Simulation summary

DFT-r2SCAN gives Zr substituting for Ni at the Σ5 (310)[001] symmetric tilt grain boundary in CsCl-type NiAl (zirconium at an areal density of one atom per 0.52 nm² of interface, tensile loading normal to the interface at 0 K, transverse lattice held constant, 112-site bicrystal with a minimum width of 5.7 Å and interfaces 13 Å apart, strain based on the impurity-free bicrystal's length) a distance between the Ni-Ni neighbours that the load stretches most (at the highest stress) of 3.19 Å, a radius of the largest void, to the nearest nucleus (at the highest stress) of 2.3 Å and a largest lateral slip between neighbouring atoms (at the highest stress) of 0.4 Å.